Computed values

* elementary step Al(CH3)2Cl* → Al(CH3)Cl* + CH3* over the Al termination of Al3Ta(110) in the presence of preadsorbed chlorine (8.6 atoms/nm²), cell cross-section 1.4 nm^2: harmonic transition-state theory on rev-vdW-DF2 (remark: this method missed its lab check on clean surfaces' barriers; the surface itself rearranges; an adsorbed state may be short-lived; the layer has a lower arrangement that the search missed; may include a further rebuilding of the surface; no saddle, and the path may rise further; may be too fast, as any rise to the separated fragments isn't counted; the reactant is unbound in this method, so this means little) log10 of the forward rate constant in s⁻¹ at 200 °C 11.9, log10 of the forward rate constant in s⁻¹ at 300 °C 12.0, log10 of the forward rate constant in s⁻¹ at 400 °C 12.1
* surface reaction NH3* + O* → NH2* + OH* on D0₂₃-structured ZrAl3(110) terminated by Al: harmonic transition-state theory on r²SCAN+rVV10//rev-vdW-DF2 (remark: the same calculation in rev-vdW-DF2 missed its lab check on barriers; the barrier may be too low, as DFT didn't follow the whole path) log10(kf/s⁻¹) at 200 °C, per site at unit coverages 3.7, log10(kf/s⁻¹) at 300 °C, per site at unit coverages 5.0, log10(kf/s⁻¹) at 400 °C, per site at unit coverages 6.0, log10(k_rev/s⁻¹) at 300 °C, per site at unit coverages 1.7
* reaction SiH3CH3* → SiH2CH3* + H* on Ru/Si-terminated CsCl-type RuSi(110) with 8.2 CH3 per nm² preadsorbed, cell cross-section 0.97 nm^2: harmonic transition-state theory on RPBE//rev-vdW-DF2 (remark: the surface itself rearranges; the layer rearranges into a higher form than its reference, and a lower one may exist; the reactant is unbound in this method, so this means little) log10 of the forward rate constant in s⁻¹ at 200 °C 9.9, log10 of the forward rate constant in s⁻¹ at 300 °C 10.5, log10 of the forward rate constant in s⁻¹ at 400 °C 10.9
* the reaction CH3CHC* → CH2CHC* + H* on Si/Ti-terminated C54-TiSi2(131) (axes a < b < c): harmonic transition-state theory on r²SCAN+rVV10//rev-vdW-DF2 (remark: the same calculation in rev-vdW-DF2 missed its lab check on barriers) log10 of the forward rate constant in s⁻¹ at 200 °C 10.1, log10 of the forward rate constant in s⁻¹ at 300 °C 10.5, log10 of the forward rate constant in s⁻¹ at 400 °C 10.8, log10(k_rev/s⁻¹) at 300 °C, per site at unit coverages 10.8